Computed values

## hafnon (hafnium orthosilicate), (B_Si–V_O) defect complex, charge 0, spin 1/2, about Cs symmetry, nucleus: Hf with 7 O at 2.10 to 2.26 Å, with the most spin
r2SCAN on HSE06 geometries results
integrated spin magnetization in the atom's Voronoi volume: 0.332 electrons

## 4H-silicon carbide, P at the Si position adjacent to vanadium at the Si position, 4H polytype, charge 0, spin 1, on the quasi-cubic site of Si and the quasi-cubic site of Si, about C1 symmetry, nucleus: Si with 4 C at 1.84 to 1.90 Å, 3.09 Å from the atom with the most spin
PBEsol on HSE06 geometries results
integrated spin magnetization in the atom's Voronoi volume: 0.013 electrons

## ferroelectric orthorhombic hafnium dioxide, (Ti_Hf–H_i) defect complex, charge -2, spin 1/2, about C1 symmetry, nucleus: Hf with 7 O at 2.05 to 2.22 Å, 3.4 Å from the atom with the most spin
r2SCAN on HSE06 geometries results
remark: the electron may be partly the host's own
integrated spin magnetization in the atom's Voronoi volume: 0.002 electrons

## beta-silicon nitride, (Hf_Si–Mg_Si) defect complex, charge -1, spin 1/2, about Cs symmetry, nucleus: Mg with 4 N at 1.90 to 2.01 Å, part of the defect, 2.01 Å from the atom with the most spin
DD-PBE0 on HSE06 geometries results
integrated spin magnetization in the atom's Voronoi volume: -0.002 electrons

## silicon-I, Au on a lattice site adjacent to an interstitial vanadium atom, charge +1, spin 1/2, about C2v symmetry, nucleus: V with 9 Si at 2.43 to 2.77 Å and 1 Au at 2.75 Å, part of the defect and with the most spin
HSE06 results
remark: the ground state is unsure; may be spin-contaminated
integrated spin magnetization in the atom's Voronoi volume: 2.245 electrons
site-projected net spin of s character (PAW sphere): 0.019 electrons
net p-electron spin within the atom's projector augmented-wave sphere: 0.021 electrons
d-projected spin magnetization within the atom's PAW sphere: 2.059 electrons

## HfZrO4 in Pc, Sr on Hf's site next to Ti on Hf's site, polar orthorhombic phase, Hf and Zr in alternate (001) planes, charge -1, spin 1/2, about C1 symmetry, nucleus: Hf with 7 O at 2.04 to 2.27 Å, 3.14 Å from the atom with the most spin
r2SCAN on HSE06 geometries results
remark: this charge is never the stable one
integrated spin magnetization in the atom's Voronoi volume: -0.004 electrons

## wurtzite aluminum nitride in P6_3mc, (Y_Al–Y_Al) defect complex, charge -1, spin 1/2, about Cs symmetry, nucleus: Y with 5 N at 2.15 to 3.03 Å, part of the defect and with the most spin, mean of 2 alike
PBEsol on HSE06 geometries results
integrated spin magnetization in the atom's Voronoi volume: 0.189 electrons

## hexagonal lanthanum(III) oxide in P-3m1, (Y_La–V_O) defect complex, charge -1, spin 1/2, on the O site with 6 La at a mean 2.73 Å, about C1 symmetry, nucleus: Y with 6 O at 2.22 to 3.05 Å, part of the defect, 5.19 Å from the atom with the most spin
DD-PBE0 on HSE06 geometries results
remark: this charge is never the stable one; the defect's images may have set the spin's place
integrated spin magnetization in the atom's Voronoi volume: 0.077 electrons

## 3C-gallium(III) phosphide, Cu_Ga, charge -1, spin 1/2, about C1 symmetry, nucleus: Cu with 4 P at 2.29 to 2.30 Å, part of the defect and with the most spin
DD-PBE0 on HSE06 geometries results
integrated spin magnetization in the atom's Voronoi volume: 0.252 electrons

## theta-aluminium oxide, (Mg_Al–Si_Al) defect complex, charge -1, spin 1/2, on the Al site with 4 O at a mean 1.77 Å and the Al site with 6 O at a mean 1.93 Å, about C1 symmetry, nucleus: Si with 4 O at 1.68 to 1.77 Å, part of the defect and with the most spin
DD-PBE0 on HSE06 geometries results
remark: this charge is never the stable one
integrated spin magnetization in the atom's Voronoi volume: 0.383 electrons

## cubic gallium(III) arsenide, (Si_As–V_As) defect complex, charge +1, spin 1/2, about Cs symmetry, nucleus: Ga with 1 Si at 2.35 Å and 2 As at 2.42 Å, 4.32 Å from the atom with the most spin
r2SCAN on HSE06 geometries results
remark: this charge is never the stable one
integrated spin magnetization in the atom's Voronoi volume: 0.073 electrons

## zinc-blende InP in F-43m, C on P's site next to Cd on In's site, charge -1, spin 1/2, about C3v symmetry, nucleus: P with 3 In at 2.53 to 2.55 Å and 1 Cd at 2.56 Å, 4.3 Å from the atom with the most spin, mean of 3 alike
r2SCAN on HSE06 geometries results
integrated spin magnetization in the atom's Voronoi volume: 0.024 electrons

## monoclinic zirconium oxide in P2_1/c, (Y_Zr–H_i) defect complex, charge -1, spin 1/2, about C1 symmetry, nucleus: Zr with 7 O at 2.03 to 2.29 Å, 3.32 Å from the atom with the most spin
r2SCAN on HSE06 geometries results
remark: this charge is never the stable one
integrated spin magnetization in the atom's Voronoi volume: 0.048 electrons